Calculated properties

La4TiNb3VO15 (C2/m, monoclinic)
functional: DFT-r2SCAN
E_form: -3.25 eV/atom

Ba2CuO3 (Cmcm, orthorhombic)
functional: r²SCAN+U
E_form: -2.22 eV/atom

cubic perovskite SrSiO3
functional: DFT-r2SCAN
E_form: -2.99 eV/atom
observed: SrSiO3 (C2/c): formation enthalpy -371.2 kcal/mol (single crystal, 298 K)

BaMgPt2O6 (P-31m)
functional: DFT-r2SCAN
E_form: -1.65 eV/atom

TiV2O6 (Amm2)
functional: HSEsol
E_form: -2.85 eV/atom

LiVO3 (P21, monoclinic)
functional: DFT-r2SCAN
E_form: -2.49 eV/atom

LiInTi2O6 (R32, rhombohedral)
functional: DFT-r2SCAN
E_form: -2.72 eV/atom

Ge3Te2Se (P3m1, trigonal)
functional: r²SCANh
E_form: -0.05 eV/atom

V2Mn5Co2Ga3 (I-4m2, tetragonal)
functional: DFT-r2SCAN
E_form: -0.24 eV/atom

TaOBr2 (C2/m, monoclinic)
functional: r²SCAN+D4
E_form: -1.81 eV/atom

TaOBr3 (C2/m, monoclinic)
functional: DFT-r2SCAN
E_form: -1.66 eV/atom

Rb5SnP3 (P21/c, monoclinic)
functional: r²SCAN+rVV10
E_form: -0.48 eV/atom

CaMgP2Se6 (R3, rhombohedral)
functional: rev-vdW-DF2
E_form: -0.73 eV/atom

Ni2Si (Pnma, orthorhombic)
functional: DFT-r2SCAN
E_form: -0.53 eV/atom
observed: formation enthalpy -34.1 kcal/mol (orthorhombic, 298 K)

Zr3S2 (P63/mmc, hexagonal)
functional: DFT-r2SCAN
E_form: -1.48 eV/atom

Zn2Ge3O8 (P4332, cubic)
functional: DFT-r2SCAN
E_form: -1.77 eV/atom